amorphous oxide with a metal composition of In:Ga:Zn = 10:1:1, O atom (bonded to 2 In and 1 Zn at 1.91 to 2.14 Å), defect-free, quenched sample 6 / r2SCAN with semicore states (remark: such values missed their lab check; a learned potential made the glass) / quadrupole coupling C_Q of ¹⁷O -2.85 MHz
Al2O3 analogue of monolayer α-In2Se3, uniform polarization reversal at fixed lattice / r2SCAN+rVV10 (remark: not checked against measurements) / switching barrier 96.14 meV per 5-atom cell
bare monoclinic ZrO2(-111), F atom (bonded to Zr of the surface) of reacted SF4 (split into F3S (on O and Zr) and F (on Zr)), coverage 0.75 per nm² / PBEsol ΔSCF on r2SCAN+rVV10 geometries (remark: not checked against measurements; other products may be lower) / core-level F 1s binding-energy shift (relative to F bonded to S in gaseous SF4, a mean over 4 such atoms) -4.76 eV
reaction NiCp2* → Ni(cyclo[CCHCHCHCH])(Cp)* + H* on Ni/Si-terminated NiSi(111) precovered with 3.9 I per nm², 1.54 nm² cell / harmonic transition-state theory on RPBE//rev-vdW-DF2 (remark: may be too fast, as any rise to the separated fragments isn't counted; the reactant is unbound in this method, so this means little) / log10 of the forward rate constant in s⁻¹ (200 °C) 3.9 / log10 of the forward rate constant in s⁻¹ (300 °C) 5.7 / log10 of the forward rate constant in s⁻¹ (400 °C) 6.9
reaction Ni(EtCp)2(g) + 14 NH3(g) → Ni(s) + 14 HCN(g) + 23 H2(g) / RPBE//rev-vdW-DF2 (remark: this method missed its lab check, putting depositions too far uphill) / electronic reaction energy 27.80 eV / reaction free energy with each gas at 1 bar (200 °C) 8.52 eV / reaction free energy with each gas at 1 bar (300 °C) 5.61 eV / reaction free energy with each gas at 1 bar (400 °C) 2.64 eV
rearranged form of bare C54-TiSi2(001), after adsorbing 11.5 I per nm², removal of one surface atom as SiI4(g), 1.57 nm² cell / rev-vdW-DF2//r2SCAN+rVV10 (remark: not checked against measurements; a rebuilt layer, which a real surface needn't reach; an upper bound; r2SCAN+rVV10's magnetism here may be an artefact) / removal energy (at the easiest site found, with any ligands taken from the surface) 1.29 eV
dimolybdenum carbide (Mo2C) [Pbcn, no. 60], interstitial S diffusion, at rest S takes a site of C and pushes that atom out / RPBE on rescaled r2SCAN geometries (remark: not checked against measurements; the lowest interstitial has a host atom off its site, which may take a high barrier to reach; in the undisturbed crystal it would dissolve less, bind to vacancies more strongly and perhaps move faster; reaching this path from the most stable site may cost more) / migration barrier for diffusion along [001] (without zero-point energy) 1.22 eV / migration barrier for diffusion along [001] (with zero-point energy from r2SCAN) 1.20 eV
α-cristobalite SiO2(101) with 4.9 single silanols per nm², reaction O-Ti(C5H5)(NMe2)2* + H2O → O-Ti(C5H5)(NMe2)(OH)* + HNMe2 (co-reactant's ligand exchange; following O-H* + TiCp(NMe2)3 → O-Ti(C5H5)(NMe2)2* + HNMe2; the grafted Ti is bonded to one O of the surface), 1.63 nm² cell / HSE06-D3(BJ)//r2SCAN+rVV10 / lowest unoccupied level of the slab (after the step, with any gaseous product gone, relative to vacuum) -1.91 eV
wurtzite GaN [P63mc], Cd on Ga's site next to S on N's site, charge +1, spin 1/2, about C1 symmetry, nucleus: Ga with 4 N at 1.92 to 1.96 Å, 5.21 Å from the atom with the most spin / DD-PBE0 on HSE06 geometries / quadrupole coupling eQVzz/h of ⁶⁹Ga -6.92 MHz / net spin on the atom (in its Voronoi cell) 0.002 electrons
C [Fd-3m], Be on C's site next to interstitial C, in its lowest form at each charge / HSE06 (remark: the spin is unsure) / relaxation volume (charge -2, Fermi level at the valence band top) 13.6 Å³ / relaxation volume (charge -2, Fermi level at the conduction band bottom) 11.9 Å³ / slope of the formation energy with tensile biaxial strain in the (001) plane (charge -2, Fermi level at the valence band top, minimum over orientations) -1065 meV/% / slope of the formation energy with tensile biaxial strain in the (001) plane (charge -2, Fermi level at the valence band top, maximum over orientations) -383 meV/% / slope of the formation energy with tensile strain under uniaxial stress along [110] (charge -2, Fermi level at the valence band top, minimum over orientations) -545 meV/% / slope of the formation energy with tensile strain under uniaxial stress along [110] (charge -2, Fermi level at the valence band top, maximum over orientations) -164 meV/%
a-Zn2SiO4, reaction Zn-O + NH3 → Zn-NH2 + H-O of one molecule with one Zn-O bond, at one 1.94 Å bond picked as typical, with the attacked Zn bonded to 4 O, and the leaving O to 1 Si and 2 Zn at angles of 106° and 113° to the bond, at the transition state / r2SCAN+rVV10 (remark: a learned potential made the glass; other bonds change too; the attacked bond doesn't fully break) / Bader charge of the attacked Zn 1.34 e / Bader charge of the leaving O -1.48 e / Bader charge of the molecule's N -1.39 e / Bader charge of the transferred H 0.57 e
the reaction SiF3CH3* → SiF2CH3* + F* on Pt(111) / harmonic transition-state theory on rev-vdW-DF2 (remark: this method missed its lab check on barriers) / log10 of the forward rate constant in s⁻¹ (200 °C) -0.9 / log10 of the forward rate constant in s⁻¹ (300 °C) 1.4 / log10 of the forward rate constant in s⁻¹ (400 °C) 3.0 / log10 of the backward rate constant in s⁻¹ (300 °C, per site at unit coverages) 11.5 / log10 of the reaction probability per collision from the gas (300 °C) -11.7